Computed values

formula; space group; system; theory; r2SCAN superconducting T_c for n-type doping of 0.1 electrons/atom [K]; anisotropic T_c at a doping of 0.1 electrons per atom (r2SCAN) [K]; r2SCAN electron-phonon coupling constant λ at a doping of 0.1 electrons per atom; ω_log (r2SCAN, electron doping of 0.1 e/atom) [meV]
RuSeS; P2_13; carriers: electrons, per-atom: 0.1; DFT (r2SCAN); 1.5; 1.5; 0.43; 23.7